HSE06@PBE gives the (010) surface of Ge2BiSbTe5 (Cm) (12.3 Å film) (remark: doubtful: differences from other cells or methods may come from unequal k-meshes, smearings or other settings) an E_vac − E_VBM of 5.1 eV.
r2SCAN gives an ultrathin sheet of BAs (P63/mmc, hexagonal) (3L) an E_vac − E_VBM of 5.2 eV.
PBE predicts that the ordered GeS0.2Se0.2Te0.6 (010) surface (Cm, monoclinic) (8.2 Å thick layer) has an E_vac − E_VBM of 4.9 eV.
PBE predicts that the Cd2PCl (11-20) surface (P3m1, trigonal) (8.6 Å thick layer) has an E_vac − E_VBM of 5.3 eV.
HSE06@PBE gives the (100) surface of SiO2 (P21) (8.7 Å film) an E_vac − E_VBM of 9.6 eV. When SiO2 (amorphous) is measured, the ionisation energy is 9.4 eV.
HSEsol predicts that the CuPt-ordered In0.5Ga0.5As (11-20) surface (8.3 Å thick layer) has an E_vac − E_VBM of 5.4 eV.
rev-vdW-DF2 predicts that a sheet of Hf2ZrSSe5 (Cm) (1 layer) has an E_vac − E_VBM of 5.8 eV.
PBE gives the ordered In0.4Al0.6P (100) surface (Imm2, orthorhombic) (6.0 Å thick layer) an E_vac − E_VBM of 5.4 eV.